DFT results

When the bismuth scandium oxide BiScO₃ (R3c, rhombohedral) (-1% biaxial strain in the (0001) plane) is calculated with DFT-PBEsol (remark: doubtful), the minimum first-shell distance around Bi is 2.328 Å.
When Bi₄AsO₄Br (C2/m, monoclinic) is calculated with DFT-PBE, the minimum first-shell distance around Bi is 2.227 Å and the distance from bismuth to the furthest atom in its first coordination sphere is 2.445 Å.